Simulation summary

compound, space group, system, method, remark, maximum zone-center phonon frequency (no LO-TO splitting) [1/cm]
CdHg3Rh2, "Cmmm, #65", uniaxially strained by +1.5% along [010], DFT (PBEsol), without LO-TO splitting, 167